formula & symmetry & case & method & γ_surf [J/m2] \\
\hline
V6GeP(111) slab & No. 200 & - & DFT (r2SCAN) & 2.5 \\
AlSiTe3(10-13) slab & No. 162 & - & r2SCAN+rVV10 & 0.2 \\
LaIr2O6 & P-31m & (2-1-12) surface & DFT (r2SCAN) & 1.2 \\
rock-salt BaTe & Fm-3m & (100) surface & r2SCAN+rVV10 & 0.4 \\